DFT results

Bi2Se3, sheet | DFT-PBEsol | CBM depth below vacuum: 5.11 eV
ZnCd5S6 (P31m) | Stillinger-Weber (force field) | mean atomic volume: 23.9 Å³ per atom
(001)-oriented Th2S3-type Ti2O3 surface (Pnma), 4.1 Å film | DFT-PBE | work function Φ: 3.71 eV [experiment: Ti2O3 (R-3c): work function = 3.9 eV (single crystal, (10-12) face, UHV cleaved)]
ThPd2Si2 (I4/mmm), palladium-site platinum, 1 in 10 | DFT-PBEsol | average DOS within approximately ±0.4 eV of the Fermi level: 0.489 states/eV per atom